Formula & Symmetry & Case & observed & Method & Remark & Result \\
\hline
LaYO3 & P-6m2 & -1.6% biaxial strain in the (0001) plane & - & LDA & - & orientationally averaged effective hole mass (harmonic average) 1.505 m0; energy difference ΔE with respect to the unstrained lattice 7.245 meV per atom; average of the two in-plane principal stresses (tension taken as positive) -3.551 GPa \\
monoclinic intermetallic Ir4Zn3In3 & P2/m, monoclinic & at the lattice parameters of Ir4In3Pb3 & - & LDA & - & DOS within ~0.2 eV of EF 0.522 states/eV per atom \\
tetragonal calcium lanthanum selenide CaLaSe2 & P4/mmm, tetragonal & (001) biaxial strain, ε = +0.75% & - & HSE06 & - & V/N 27.6 Å³ per atom \\
orthorhombic SnSi4C3Ge2 & Imm2, orthorhombic & - & - & r²SCAN+rVV10 & - & longest Si bond length in the first coordination shell 1.916 angstrom \\
monoclinic C14H24Ge2 & C2/m, monoclinic & - & - & rVV10 & - & formation energy per atom -0.10 eV per atom \\
tetragonal Si5C3 & P-4m2, tetragonal & at the lattice parameters of Ge5C3 & - & PBEsol & - & DOS within ~0.2 eV of EF 0.254 states/eV per atom \\
cubic barium iridium oxide Ba2IrO6 & Fm-3m, cubic & (110) biaxial strain, ε = +1.5% & - & HISS & doubtful: the cells may be in different spin or electronic states, so their differences needn't come from the stated change & DOS within ~0.2 eV of EF 0.388 states/eV per atom; energy difference ΔE with respect to the unstrained lattice -6.007 meV per atom; average of the two in-plane principal stresses (tension taken as positive) 0.992 GPa \\
trigonal sodium hafnium nitride NaHf2N3 & P-3m1, trigonal & - & - & BEEF-vdW & - & compression modulus 140 GPa \\
FeNiSi & P63/mmc & - & - & PBEsol & - & V/N 10.7 Å³ per atom \\
tetragonal intermetallic Pd2CuGa & P4/mmm, tetragonal & - & - & PBEsol+DMFT & - & maximum dynamically screened moment of a d shell in the paramagnetic state 0.000 μB; largest instantaneous d-electron local moment 0.689 μB; mass enhancement m*/m 1.012 \\
tetragonal titanium manganese antimonide TiMnSb & P4/nmm, tetragonal & [001]–[100] shear strain: +3.38% & - & LAK & - & DOS within ~0.2 eV of EF 0.413 states/eV per atom \\
ZrTaAg8 & C2/m & - & - & PET-MAD-S 1.6 (machine-learned potential) & - & formation energy per atom 0.10 eV per atom \\
cubic magnesium gold antimonide MgAuSb & F-43m, cubic & (001) biaxial strain, ε = +2% & - & r²SCAN+D3(BJ) & - & DOS within ~0.2 eV of EF 0.131 states/eV per atom \\
monoclinic Mg2Ge3ZnS6 & P2/m, monoclinic & - & - & PBEsol & - & V/N 17.9 Å³ per atom \\
orthorhombic CS2 (carbon disulfide) & Cmce, orthorhombic & - & - & HISS & - & theoretical direct gap Eg,dir 4.622 eV; orientationally averaged effective hole mass (harmonic average) 1.634 m0 \\
Y2Pt4InGa & P-3m1 & - & - & M06-SX & - & DOS within ~0.2 eV of EF 0.386 states/eV per atom \\
tetragonal hafnium germanide Hf2Ge & I4/mcm, tetragonal & (110) biaxial strain, ε = -0.8% & - & PBEsol & - & V/N 18.6 Å³ per atom \\
triclinic cesium sodium lithium bromide Cs2NaLi2Br5 & P1, triclinic & +3% [100] uniaxial strain & - & PET-OMAD-S+D3(BJ) (machine-learned potential) & doubtful & V/N 29.9 Å³ per atom \\
hexagonal intermetallic YZnAl & P6_3/mmc, hexagonal & -3.6% (0001) biaxial strain, out-of-plane dimension fixed & - & SG4 & - & energy difference ΔE with respect to the unstrained lattice 37.65 meV per atom; average of the two in-plane principal stresses (tension taken as positive) -9.075 GPa \\
cubic lithium titanium tantalum oxide Li2Ti3TaO8 & P4_332, cubic & - & - & PBEsol & - & DOS within ~0.4 eV of EF 0.465 states/eV per atom; polycrystalline shear modulus in the Voigt-Reuss-Hill approximation 61.50 GPa; Young's modulus E in the Hill approximation 159.8 GPa; elastic constant C11 194.3 GPa; elastic constant C12 101.8 GPa; elastic constant C44 74.38 GPa \\
orthorhombic intermetallic Pt2Ni2AgRu3 & Pmm2, orthorhombic & - & - & PET-OMat-S (machine-learned potential) & - & V/N 14.0 Å³ per atom \\
fluorite-type PtAl2 & Fm-3m & +1% uniaxial strain along [111] & unstrained PtAl2 (cF12, Fm-3m): a = 5.92 Å; unstrained PtAl2 (Fm-3m): density 7.963 g/cm³ (X-ray) & r2SCAN & - & unit-cell parameter a 5.908 angstrom; ρ_calc 8.023 g/cm³; average nearest-neighbor distance ⟨dNN⟩ 2.555 angstrom; min. Pt–1NN distance 2.555 angstrom; longest Pt bond length in the first coordination shell 2.568 angstrom; strain averaged over the two transverse directions -0.325 % \\
trigonal S (sulfur) & P3_221, trigonal & +1.5% [0001] uniaxial strain & - & PET-OMat-S+D3(BJ) (machine-learned potential) & - & energy difference ΔE with respect to the unstrained lattice 2.022 meV per atom; axial stress under uniaxial loading (tensile positive) 1.848 GPa \\
orthorhombic intermetallic Pt3Ni2CuAl6 & Cmmm, orthorhombic & (001) biaxial strain, ε = -1.5% & - & PBEsol & - & DOS within ~0.4 eV of EF 0.363 states/eV per atom; energy difference ΔE with respect to the unstrained lattice 1.224 meV per atom; average of the two in-plane principal stresses (tension taken as positive) -0.666 GPa \\
monoclinic BeSnPBi & Cc, monoclinic & - & - & r2SCAN & - & V/N 24.7 Å³ per atom \\
K2NiF4-type calcium orthogermanate & - & (001) biaxial strain, ε = -0.75% & - & HSE06 & - & theoretical band-gap energy 5.21 eV \\
HfZrCoSi2 & I-4m2 & - & - & PBEsol & - & Young's modulus E in the Hill approximation 106.1 GPa; elastic constant C11 196.4 GPa; elastic constant C12 124.6 GPa; elastic constant C13 114.3 GPa; elastic constant C33 243.9 GPa; elastic constant C44 25.61 GPa \\
tetragonal strontium rhodium nickel silicide Sr2RhNiSi2 & P-4m2, tetragonal & - & - & vdW-DF3-opt2 & - & DOS within ~0.2 eV of EF 0.639 states/eV per atom \\
CuNiAl12 & R-3 & -1.5% uniaxial strain along [11-20] & - & EAM (force field) & - & V/N 15.9 Å³ per atom \\
tetragonal ZnLi2SiTe4 & I-4, tetragonal & - & - & SCAN0 & - & V/N 28.8 Å³ per atom \\
monoclinic chromium bismuth telluride CrBi4Te7 & C2/m, monoclinic & - & - & LDA & - & net magnetic moment μ 0.33 μ_B/atom \\
cubic intermetallic Ta3Os & Pm-3n, cubic & - & - & LDA (VWN) & - & DOS within ~0.2 eV of EF 0.597 states/eV per atom \\